1. Sr2Sc2O5 (Ima2): HSE06 atomic volume 15 Å³/atom